Calculated properties

Crystal & System & Method & Remark & ΔE of reaction, isolated reactants to isolated products [eV] \\
\hline
dangling bond on a Ge atom back-bonded to two Ge and one Si, near the interface between SiO$_2$ and unstrained Si$_{0.25}$Ge$_{0.75}$(001) & 0.5 Å into the Si0.25Ge0.75 from interface 2, total charge 0, reaction: Ge• + HF → Ge-F + H & r²SCAN & one path at one site in one model; not checked against measurements & 1.04 \\
a Ga dangling bond (backed by three N) near the interface of HfO2 on GaN(0001) & 0.7 Å into the GaN from interface 1, the Ga face, (0001), of GaN against HfO2, total charge 0, reaction: Ga• + HF → Ga-F + H & HISS & one path at one site in one model; not checked against measurements & -0.01 \\
DB_In (back bonds to 2 P + 1 O) near the Al$_2$O$_3$/InP interface on the In-terminated (001) face of InP & 0.5 Å into the InP from interface 1, the upper cation-terminated (001) face of InP against Al2O3, total charge 0, reaction: In• + HCl → In-Cl + H & r2SCAN+rVV10 & one path at one site in one model; not checked against measurements & 0.31 \\
a Si dangling bond (backed by two Si and one Ge) near the interface of HfO2/SiO2 on Si0.75Ge0.25(001) strained to Si & 0.4 Å into the Si0.75Ge0.25 from interface 1, the upper (001) face of Si0.75Ge0.25 against SiO2, total charge 0, reaction: Si• + HF → Si-F + H & HISS & one path at one site in one model; not checked against measurements & 0.16 \\
near-interface Si dangling bond with two Si and one Ge back-bonds in the HfO$_2$/SiO$_2$/Si-strained Si$_{0.5}$Ge$_{0.5}$(001) stack & 0.6 Å into the Si0.5Ge0.5 from interface 4, the lower (001) face of Si0.5Ge0.5 against SiO2, total charge 0, reaction: Si• + H2 → Si-H + H & RPBE & one path at one site in one model; the same calculation in HSE06 missed its lab check & 1.52 \\
Si dangling bond back-bonded to three Si atoms near the HfO$_2$/Si(001) interface & 0.6 Å into the Si from interface 1, the upper (001) face of Si against HfO2, total charge 0, reaction: Si• + H2 → Si-H + H & r²SCAN & one path at one site in one model; the same calculation in HSE06 missed its lab check & 1.37 \\
an As dangling bond (backed by one As, one Ga and one In) near the interface of Al2O3 on As-terminated In0.5Ga0.5As(001) & 1.4 Å into the In0.5Ga0.5As from interface 2, the lower As-terminated (001) face of In0.5Ga0.5As against Al2O3, total charge 0, reaction: As• + H2 → As-H + H & LC-ωPBE & one path at one site in one model; the dangling bond's spin starts on another atom; not checked against measurements & 1.37 \\
dangling bond of N3≡Si• type near the Si$_3$N$_4$ interface with both polar faces of Al$_{0.25}$Ga$_{0.75}$N & 1.0 Å into the amorphous Si3N4 from interface 2, the N face, (000-1), of Al0.25Ga0.75N against Si3N4, total charge 0, reaction: Si• + HCl → Si-Cl + H & r2SCAN+rVV10 & one path at one site in one model; not checked against measurements & 0.49 \\
SiO$_2$/Si$_{0.5}$Ge$_{0.5}$(001) strained to Si & Si dangling bond (backed by two Si and one Ge, a centre of the Pb family) near the interface, 0.9 Å into the Si0.5Ge0.5 from interface 1, total charge 0, reaction: Si• + H2 → Si-H + H & r²SCAN & one path at one site in one model; the same calculation in HSE06 missed its lab check & 1.25 \\
SiO$_2$ with incorporated nitrogen on Si(001) & Si dangling bond (backed by three Si, a centre of the Pb family) near the interface, 1.0 Å into the Si from interface 1, total charge 0, reaction: Si• + H2 → Si-H + H & LC-ωPBE & one path at one site in one model; the same calculation in HSE06 missed its lab check & 1.20 \\
•Si≡C3 defect near the interface of SiO$_2$ on polar-face 4H-SiC in model 3 & 0.6 Å into the 4H-SiC from interface 1, the Si face, (0001), of 4H-SiC against SiO2, total charge 0, reaction: Si• + HCl → Si-Cl + H & LC-ωPBE & one path at one site in one model; not checked against measurements & 0.05 \\
dangling bond of N3≡Ga• type near the SiO$_2$ interface with both polar faces of Al$_{0.25}$Ga$_{0.75}$N & 0.6 Å into the Al0.25Ga0.75N from interface 1, the metal face, (0001), of Al0.25Ga0.75N against SiO2, total charge 0, reaction: Ga• + H2 → Ga-H + H & r²SCAN & one path at one site in one model; not checked against measurements & 1.31 \\
Si dangling-bond defect of the Si_2O≡Si type near the interface of HfSiO$_4$ on Si(001) & 0.7 Å into the Si from interface 1, the upper (001) face of Si against HfSiO4, total charge 0, reaction: Si• + HF → Si-F + H & LC-ωPBE & one path at one site in one model; not checked against measurements & -0.26 \\
three-Ga-backed N dangling-bond trap near the Al$_2$SiO$_5$-on-GaN(0001) interface & 1.1 Å into the GaN from interface 2, the N face, (000-1), of GaN against Al2SiO5, total charge 0, reaction: N• + H2 → N-H + H & RPBE & one path at one site in one model; not checked against measurements & 0.00 \\
unsaturated Si bond with three Si back-bonds near the SiO$_2$/Si$_{0.75}$Ge$_{0.25}$(001) interface, Si$_{0.75}$Ge$_{0.25}$ being strained to Si & 0.8 Å into the Si0.75Ge0.25 from interface 2, total charge 0, reaction: Si• + HCl → Si-Cl + H & HISS & one path at one site in one model; not checked against measurements & 1.14 \\
Ge dangling bond (O_3≡Ge•) near the nitrided GeO$_2$/Ge(001) interface & 5.1 Å into the amorphous GeO2 from interface 1, total charge 0, reaction: Ge• + HCl → Ge-Cl + H & RPBE & one path at one site in one model; not checked against measurements & 1.62 \\
Ge dangling-bond defect of the Ge_2O≡Ge type near the interface of Al$_2$O$_3$ on Ge(001) & 0.3 Å into the Ge from interface 2, the lower (001) face of Ge against Al2O3, total charge 0, reaction: Ge• + H2 → Ge-H + H & HISS & one path at one site in one model; an end point may not be fully relaxed; not checked against measurements & 1.49 \\
Ge dangling bond back-bonded to three Ge atoms near the SiO$_2$/Ge(001) interface & 0.7 Å into the Ge from interface 1, total charge 0, reaction: Ge• + HCl → Ge-Cl + H & LC-ωPBE & one path at one site in one model; an end point may not be fully relaxed; not checked against measurements & 1.33 \\
•Ga≡As3 defect near the HfO$_2$/GaAs(110) interface & 1.0 Å into the GaAs from interface 1, the upper (110) face of GaAs against HfO2, total charge 0, reaction: Ga• + H2 → Ga-H + H & r2SCAN+rVV10 & one path at one site in one model; not checked against measurements & 1.48 \\
Si(001) surface covered with Si$_4$O$_5$N$_2$ & Si dangling bond (backed by three Si, a centre of the Pb family) near the interface, 0.9 Å into the Si from interface 1, total charge 0, reaction: Si• + HF → Si-F + H & HISS & one path at one site in one model; an end point may not be fully relaxed; not checked against measurements & 0.74 \\